DFT results

crystal & space group & functional & computed G0W0 band gap without excitonic effects [eV] \\
\hline
rutile TiO2 & P42/mnm & G0W0@r2SCAN, before the exciton & 3.38 \\
NaBaH$_{3}$ & #140 & G0W0@r2SCAN, before the exciton & 4.37 \\
Na$_{2}$ZrBr$_{6}$ & #14 & G0W0@r2SCAN, before the exciton & 5.14 \\
Sc$_{4}$(SO$_{4}$)$_{5}$(S$_{2}$O$_{3}$) & #1 & G0W0@r2SCAN, before the exciton & 6.70 \\
CaLu2O4 & Fd-3m & G0W0@r2SCAN, before the exciton & 5.94 \\
LiZn$_{2}$AlS$_{4}$ & #82 & G0W0@r2SCAN, before the exciton & 4.71 \\
Ba2CaB6O12 & R-3 & G0W0@r2SCAN, before the exciton & 8.17 \\
NaCdCl$_{3}$ & #148 & G0W0@r2SCAN, before the exciton & 6.58 \\
BaSc$_{2}$O$_{4}$ & #15 & G0W0@r2SCAN, before the exciton & 6.43 \\
Sr$_{2}$PO$_{3}$F$_{3}$ & #9 & G0W0@r2SCAN, before the exciton & 8.86 \\
ScHBrCl & #186 & G0W0@r2SCAN, before the exciton & 4.70 \\
SrB$_{2}$O$_{3}$F$_{2}$ & #157 & G0W0@r2SCAN, before the exciton & 10.83 \\
Ca$_{2}$Al$_{2}$SiO$_{7}$ & #4 & G0W0@r2SCAN, before the exciton & 7.44 \\
Cs2MgH4 & I4/mmm & G0W0@r2SCAN, before the exciton & 5.18 \\
CsNa2BO3 & Pmmn & G0W0@r2SCAN, before the exciton & 6.64 \\
matlockite-type CaHBr & - & G0W0@r2SCAN, before the exciton & 6.62 \\
LiAlS$_{2}$ & #33 & G0W0@r2SCAN, before the exciton & 6.33 \\
LiBO$_{2}$ & #33 & G0W0@r2SCAN, before the exciton & 11.59 \\
Ba$_{3}$Si$_{2}$B$_{6}$O$_{16}$ & #2 & G0W0@r2SCAN, before the exciton & 8.67 \\
orthorhombic NaNH$_{2}$ & - & G0W0@r2SCAN, before the exciton & 4.98 \\
Ba$_{2}$HfSnO$_{6}$ & #139 & G0W0@r2SCAN, before the exciton & 5.94 \\
AcF$_{3}$ & #194 & G0W0@r2SCAN, before the exciton & 10.68 \\
K$_{2}$Ge$_{4}$O$_{9}$ & #176 & G0W0@r2SCAN, before the exciton & 5.92 \\
RbYO$_{2}$ & #166 & G0W0@r2SCAN, before the exciton & 6.03 \\
Ga5Al(BO3)6 & P-3 & G0W0@r2SCAN, before the exciton & 7.48 \\
Ca2GeSiN4 & Pc & G0W0@r2SCAN, before the exciton & 5.10 \\
NaLiBa$_{2}$H$_{6}$ & #225 & G0W0@r2SCAN, before the exciton & 4.17 \\
Li$_{2}$SrMg(PO$_{4}$)$_{2}$ & #147 & G0W0@r2SCAN, before the exciton & 9.45 \\
ordered Ga$_{2}$Se$_{0.5}$S$_{2.5}$ & #25 & G0W0@r2SCAN, before the exciton & 2.29 \\
K2Ta3Cl9 & C2/m & G0W0@r2SCAN, before the exciton & 2.79 \\
Na$_{2}$TaNbO$_{6}$ & #146 & G0W0@r2SCAN, before the exciton & 6.57 \\
inverse perovskite LiSrF$_{3}$ & - & G0W0@r2SCAN, before the exciton & 12.03 \\